Q: What does r²SCAN give for LiHf3N4 (I-43m)?
A: The shear modulus is 154 GPa and the Young's modulus is 371 GPa.

Q: What does r²SCAN give for NaMgBi (Pbca)?
A: The shear modulus is 17 GPa and the Young's modulus is 43 GPa.

Task: estimate the r²SCAN result for SrLaAuTe3 (Pnma).
Answer: shear modulus 16 GPa and Young's modulus 41 GPa

Q: What does r²SCAN give for W2Mn3Si (P63/mmc)?
A: The shear modulus is 158 GPa and the Young's modulus is 391 GPa.

Q: What does r2SCAN+rVV10 give for GeAs2Te4 (R-3m)?
A: The shear modulus is 28 GPa and the Young's modulus is 69 GPa.

Q: What does r2SCAN+rVV10 give for Mg3Pd(OH)6Cl2 (C2/m)?
A: The shear modulus is 26 GPa and the Young's modulus is 65 GPa.

Task: estimate the r2SCAN+rVV10 result for ZrN (R-3m).
Answer: shear modulus 166 GPa and Young's modulus 411 GPa
As measured, ZrN (Fm-3m) has a shear modulus of 160 GPa. As measured, ZrN (cubic, Fm-3m) has a Young's modulus of 500 GPa.

Task: estimate the r²SCAN result for Ti2N2F (C2/m).
Answer: shear modulus 108 GPa and Young's modulus 264 GPa

Task: estimate the r²SCAN result for Ca3YCuSi7 (P-6m2).
Answer: shear modulus 42 GPa and Young's modulus 106 GPa

Q: What does r²SCAN give for CaCuO3 (Pnma)?
A: The shear modulus is 54 GPa and the Young's modulus is 145 GPa.

Q: What does r²SCAN give for Al3O3N (R-3m)?
A: The shear modulus is 150 GPa and the Young's modulus is 370 GPa.
Experimentally, Al3O3N (spinel, Fd-3m) has a Young's modulus of 330 GPa (298 K).

Task: estimate the r²SCAN result for TlLaTeSe (F-43m).
Answer: shear modulus 18 GPa and Young's modulus 47 GPa